{"formula": "orthorhombic RbAuTe", "sg": "Pmma, orthorhombic", "xc": "r2SCAN+rVV10 shifted to the HSE06 gap", "absorption coefficient at 589 nm from direct transitions [per μm]": 6.7}
{"formula": "tetragonal CsAt2F", "sg": "P4/mmm, tetragonal", "xc": "r2SCAN shifted to the HSE06 gap + spin-orbit coupling", "absorption coefficient at 589 nm from direct transitions [per μm]": 4.0}
{"formula": "tetragonal BaFe2CmO5", "sg": "P4/mmm, tetragonal", "xc": "r2SCAN+U shifted to the HSE06 gap", "absorption coefficient at 589 nm from direct transitions [per μm]": 25}
{"formula": "triclinic C20H18N2O2S2", "sg": "P-1, triclinic", "xc": "r2SCAN+rVV10 shifted to the HSE06 gap", "absorption coefficient at 589 nm from direct transitions [per μm]": 10}
{"formula": "orthorhombic Ag3NbCl8", "sg": "C222, orthorhombic", "xc": "r2SCAN+rVV10 shifted to the HSE06 gap", "absorption coefficient at 589 nm from direct transitions [per μm]": 7.8}
{"formula": "monoclinic CsCuFe2Cl8", "sg": "C2/m, monoclinic", "xc": "r2SCAN+U+rVV10 shifted to the HSE06 gap", "absorption coefficient at 589 nm from direct transitions [per μm]": 20}
{"formula": "RbMn3O8", "sg": "C2/m", "xc": "r2SCAN+U shifted to the HSE06 gap", "absorption coefficient at 589 nm from direct transitions [per μm]": 16}
{"formula": "orthorhombic Rb2As3", "sg": "Fmmm, orthorhombic", "xc": "r2SCAN+rVV10 shifted to the HSE06 gap", "absorption coefficient at 589 nm from direct transitions [per μm]": 38}
{"formula": "triclinic C31H16BF13N2", "sg": "P1, triclinic", "xc": "r2SCAN+rVV10 shifted to the HSE06 gap", "absorption coefficient at 589 nm from direct transitions [per μm]": 13}
{"formula": "monoclinic Ag2ScO4", "sg": "C2/c, monoclinic", "xc": "r2SCAN shifted to the HSE06 gap", "absorption coefficient at 589 nm from direct transitions [per μm]": 40}
{"formula": "monoclinic K3TiBr7", "sg": "Cm, monoclinic", "xc": "r2SCAN+rVV10 shifted to the HSE06 gap", "absorption coefficient at 589 nm from direct transitions [per μm]": 3.7}
{"formula": "monoclinic Cs2RbUBr8", "sg": "P2/m, monoclinic", "xc": "r2SCAN+rVV10 shifted to the HSE06 gap", "absorption coefficient at 589 nm from direct transitions [per μm]": 4.1}
{"formula": "trigonal Lu2PbAt2", "sg": "P-3m1, trigonal", "xc": "r2SCAN+rVV10 shifted to the HSE06 gap", "absorption coefficient at 589 nm from direct transitions [per μm]": 27}
{"formula": "monoclinic Ni(SO4)2", "sg": "C2/m, monoclinic", "xc": "r2SCAN+U+rVV10 shifted to the HSE06 gap", "absorption coefficient at 589 nm from direct transitions [per μm]": 34}
{"formula": "orthorhombic CaP3O9", "sg": "C2221, orthorhombic", "xc": "r2SCAN shifted to the HSE06 gap", "absorption coefficient at 589 nm from direct transitions [per μm]": 13}
{"formula": "RbCuIrCl6", "sg": "C2", "xc": "r2SCAN+rVV10 shifted to the HSE06 gap", "absorption coefficient at 589 nm from direct transitions [per μm]": 11}